Calculations on AgTa$_3$Se$_6$ [Cmc2$_1$, no. 36] (element: Ag, temperature: 600, vacancies: 0) with PET-MAD corrected by r2SCAN, by classical dynamics yield a log Ag tracer diffusivity (or upper bound) in the defect-free crystal at 600 K of -4.89 log₁₀ of cm²/s and an Arrhenius barrier E$_{act}$ for Ag diffusion in the ideal crystal, by MD with a DFT-corrected force field of 0.27 eV.